First-principles data

Q: What does rVV10 give for a 2D sheet of CNb2SSe (P3m1) (1 layer)?
A: The electronic density of states near the Fermi level (within about 0.2 eV) is 0.246 states/eV per atom.

Task: estimate the DFT (PBEsol) result for the (100) facet of Ge2Pt5 (C2/c) (10.7 Å film).
Answer: electronic density of states near the Fermi level (within about 0.2 eV) 0.479 states/eV per atom

Task: estimate the vdW-DF3-opt1 result for the (11-20) facet of C2In2TaTi3 (P3m1) (6.2 Å film).
Answer: electronic density of states near the Fermi level (within about 0.2 eV) 0.730 states/eV per atom

Task: estimate the hybrid DFT (HSE06) result for a (001) film of ScPdIn2 (about 11 Å thick (on the ordered crystal's own axes), with Sn for the outermost In).
Answer: electronic density of states near the Fermi level (within about 0.2 eV) 0.627 states/eV per atom